First-principles data

Crystal	Space group	Case	Functional	Calculated E<sub>g</sub> [eV]
TaNbCo<sub>4</sub>	P-3m1	+2% biaxial strain in (0001), no Poisson relaxation	GGA-PBE	0.00